monoclinic HfO2 [P21/c], As on O's site, threefold O site, charge -1, As relaxed off the site, no free-carrier scattering, 1e20 defects/cm³, averaged over directions / HSE06 (partly with r2SCAN force constants) + T-matrix and Boltzmann transport (remark: the same calculation in r2SCAN missed its lab check on dopants that give free carriers; the defect's scattering is probably a little low; the host's anharmonic force constants fit less well than usual) / relative decrease in lattice thermal conductivity κ$_L$ at room temperature: 28 % / added lattice thermal resistivity Δ(1/κ$_L$) at room temperature: 30 m K/kW
polar orthorhombic (Pca21) ZrO2 with N on 1.56% of the anion sites and F on 1.56% of the anion sites, stress-free, Zr32O62NF cell / DFT-PBEsol (remark: not checked against measurements) / B$_{VRH}$: 209 GPa / G$_H$: 103 GPa
regular Ga–O bond near the interface between amorphous InGa$_3$Zn$_2$O$_8$ and amorphous HfO$_2$ on top of it, 1.6 Å into the amorphous InGa3Zn2O8 from interface 2, total charge 0, reaction: among the atoms of Ga-O + H2, a step that breaks Ga-O, In-O, In-O, Hf-O, Hf-H and H-H and forms In-H, O-Hf and O-H / r2SCAN+rVV10 (remark: one path at one site in one model; the reactants have a lower arrangement; not checked against measurements) / initial-state energy relative to the isolated neutral site and gas-phase H$_2$: 0.73 eV
pristine W(110), Hf(NO3)4 adsorbed on a full inhibitor layer of butanethiol (bound by BuSH → C4H9* + S* + ½ H2; 2.7 per nm²), 1.48 nm² cell, gas at 10 Pa / transition-state theory on optB88-vdW//r2SCAN+rVV10 (remark: not checked against measurements; its electronic state is in doubt; the adsorbed precursor is ionized, so this holds only at about one per cell; with estimated vibrations) / log10(θ) at adsorption-desorption equilibrium for the intact molecule, 250 °C, reactions ignored: -2.9
glassy InGaZnO$_4$, O atom (bonded to 1 In, 1 Ga and 2 Zn; 3.04 Å from the defect) at an O vacancy (charge 0; the missing O was bonded to 1 In and 3 Zn; nearest metals Zn at 1.7 Å, Zn at 1.9 Å, In at 2.0 Å, Zn at 2.5 Å and Ga at 3.5 Å) / DFT-r2SCAN (remark: such values missed their lab check; a learned potential made the glass; it may ionize in a larger cell) / oxygen-17 quadrupolar coupling C_Q: -2.62 MHz / EFG tensor asymmetry: 0.67
Ir [Fm-3m], fluorine on a lattice site / DFT-r2SCAN (remark: not checked against measurements; may not be converged with the cell's size) / defect formation energy relative to the lowest-energy F site: 0.00 eV
Q³ α-cristobalite SiO$_2$(101) surface (4.9 SiOH nm⁻²), band of the O-H stretch of weakly hydrogen-bonded OH bonded to Si (the lower in wavenumber of 2 such; one mode per cell) at the reacting site before the step Hf-O-H* + ZrCl4 → Hf-O-ZrCl3* + HCl (earlier: HfCl4 binds at O-H and loses Cl as HCl, then H2O replaces the grafted group's Cl with OH, releasing HCl (three times)), 1.6 nm² cell / r2SCAN+rVV10 (remark: such values missed their lab check in r2SCAN+rVV10; rough for a hydrogen-bonded group) / anharmonic wavenumber estimated from a Morse potential: 3484 1/cm
aqueous [MoF4(H2O)2], octahedral, triplet / B3LYP-D4/C-PCM with no outer waters (remark: a structure keeps a stray imaginary mode) / d(O–H) of the most positively charged hydrogen: 0.974 Å / zero-point energy correction: 152.8 kJ/mol / coordination number of molybdenum: 6
SiBr$_3$CH$_3$* → SiBr$_3$* + CH$_3$* on hex. MoSi$_2$(10-11) (Si-term.) / harmonic transition-state theory on rev-vdW-DF2 (remark: this method missed its lab check on barriers; the surface itself rearranges) / lg(k$_{rev}$/s⁻¹) at 300 °C, site-normalised, unit coverages: -6.2
breakdown of CCO already adsorbed on ruthenium (10-11) into CO* and adsorbed C / rev-vdW-DF2 (remark: not checked against measurements) / reaction energy for separately adsorbed reactants and products: -0.98 eV
Rh [Fm-3m], suspended (111)-oriented film, 1.1 nm in thickness,, 5 atomic layers, with 8 N atoms/nm² adsorbed in an ordered layer on the top face / RPBE on rescaled r2SCAN geometries (remark: not checked against measurements) / energy of adsorption per nitrogen atom from 1/2 N$_2$, negative when bound, neglecting zero-point vibrations: 0.35 eV
In-doped polar orthorhombic HfO$_2$ (Pca2₁) with In on 6.25% of cation sites and charge-compensating vacancies on 1.56% of O sites, (111) film at -2% biaxial strain, one quasi-random Hf30In2O63 cell, single domain, axis 1 the long one and 3 along the polarization as counted from fluorite / DFT (LDA) (remark: not checked against measurements) / e33: -1.63 C m⁻² / e31: -0.91 C m⁻² / e32: -1.27 C m⁻² / e15: 0.00 C m⁻² / e24: 0.73 C m⁻²
amorphous In-Ga-Zn oxide (In:Ga:Zn = 1:1:2), O atom (bonded to 1 Ga and 2 Zn; 3.55 Å from the defect) at an O vacancy holding one H (charge -1; as H on metal; the missing O was bonded to 1 In and 2 Zn; nearest metals Zn at 1.6 Å, Zn at 1.9 Å, In at 2.0 Å, Zn at 3.0 Å and Zn at 3.1 Å) / LAK on r2SCAN geometries (remark: such values missed their lab check; a learned potential made the glass; it may ionize in a larger cell; metals trap two of the electrons, and in HSE06 such forms are almost never as stable as charge +1; the sign means little, as η is near 1) / oxygen-17 quadrupolar coupling C_Q: -4.05 MHz
interstitial O$_2$ in a-Ga$_2$O$_3$ / DFT-r2SCAN (remark: a learned potential made the glass; not checked against measurements, and a related check on crystals missed) / standard deviation over sites beside voids of the effective correlation energy U: 0.66 eV
4H-SiC, magnesium replacing silicon, 4H polytype, charge +1, spin 3/2, on the quasi-cubic site of Si, about C3v symmetry, nucleus: Si with 4 C at 1.86 to 1.90 Å, 1.86 Å from the atom with the most spin, mean of 6 alike / r2SCAN on HSE06 geometries / atomic spin population (Voronoi partitioning): 0.003 electrons
bare TiN(100) slab, reaction SiMe(NMe2)3 → SiMe(NMe2)2* + NMe2* (SiMe(NMe2)3 = tris(dimethylamino)(methyl)silane), 1.16 nm² cell, gas at 10 Pa / transition-state theory on optB88-vdW//r2SCAN+rVV10 (remark: r2SCAN+rVV10 missed its lab check on sticking probabilities) / Arrhenius activation energy at 250 °C, relative to the adsorbed state: 0.59 eV / log10(k/s⁻¹) from the adsorbed state at 250 °C: 6.2 / log10(k_−1/s⁻¹) for the reverse step at 250 °C: 7.8 / log10 of the site-normalised forward rate (s⁻¹) at 250 °C, reverse step neglected: 0.0